DFT results

crystal & space group & system & theory & remark & result \\
\hline
Ga2PAs & P3m1 & +0.5% biaxial strain in the (0001) plane & r2SCAN & - & lattice parameter a 3.936 Å; unit cell dimension c 6.451 Å; D_calc 4.708 g/cm³; ⟨d_NN⟩ 2.392 Å; shortest bond length from P to its first coordination sphere 2.372 Å; maximum first-shell P–neighbour separation r_max 2.396 Å \\
Se₂I & C2/m & - & r2SCAN+D3(BJ) & - & lowest optical phonon frequency at Γ (imaginary shown as negative) -84.17 1/cm \\
K₂VI₃F & Immm & - & PBEsol & - & N(E) within ~0.2 eV of E_F 0.383 states/eV per atom; spin polarization P close to the Fermi level 100 %; maximum site-projected spin moment 2.291 Bohr magnetons \\
VMoNbS6 & Cm & +1% biaxial strain in the (001) plane & r2SCAN+D3(BJ) & - & N(E) within ~0.2 eV of E_F 0.395 states/eV per atom; strain energy 2.971 meV atom⁻¹; mean in-plane normal stress in the tension-positive convention 2.508 GPa \\
D022 NbAl₃ & - & -1.5% uniaxial deformation along [100], cell otherwise fixed & HSE06 & - & N(E) within ~0.2 eV of E_F 0.112 states/eV per atom; strain energy 3.021 meV atom⁻¹; uniaxial stress (+ tensile, − compressive) -4.175 GPa \\
ScYTl₂Te₃S & Pm & - & WC & - & calculated E_g (direct) 0.566 eV \\
Hf3TaC2N2 & P4/mmm & - & r2SCAN & - & intrinsic resistivity at 300 K 27.5 micro-ohm cm \\
NbVAl6 & P4/mmm & - & LDA & - & enthalpy of formation -0.36 eV per atom \\
Bi2Sb2SSeTe4 & Cm & +2% uniaxial strain along [001] & r2SCAN+D3(BJ) & - & strain energy 2.119 meV atom⁻¹; uniaxial stress (+ tensile, − compressive) 1.097 GPa \\
CaGeO3 & Cmcm & on the lattice of CaSnO3 & r2SCANh & - & calculated energy band gap 2.78 eV \\
VRhIn intermetallic & P4/nmm & - & PET-MAD-S 1.6 (machine-learned potential) & - & atomic volume 16.3 Å3/atom \\
NbRu2Al & Fm-3m & - & r2SCAN & - & calculated energy band gap 0.00 eV \\
beryllium copper tin telluride (BeCu₂SnTe₄) & I4̄2m & - & MS1 & - & enthalpy of formation -0.20 eV per atom \\
indium aluminum oxide (InAlO₃) & P2₁/m & - & LDA & - & enthalpy of formation -2.57 eV per atom \\
Co₂SbAsS₂ & P2₁ & - & r2SCAN & without LO-TO splitting & highest Γ-point phonon frequency 394 1/cm \\
magnesium indium aluminum selenide (MgInAlSe₄) & I4̄ & (110) plane strained biaxially by +1.5%, remaining dimensions unchanged & r2SCAN+D3(BJ) & - & calculated energy band gap 2.27 eV \\